Computed values

3C-SiC, Na_{C}
functional: DD-RSH-CAM
remark: this charge state isn't settled
distance from the Na atom to its nearest neighbour, Si (charge +3): 2.35 Å
displacement of the Na atom from the lattice site (charge +3): 0.96 Å
distance from the Na atom to its nearest neighbour, Si (charge +2): 2.31 Å
displacement of the Na atom from the lattice site (charge +2): 0.93 Å
distance from the Na atom to its nearest neighbour, Si (charge +1): 2.34 Å
displacement of the Na atom from the lattice site (charge +1): 0.95 Å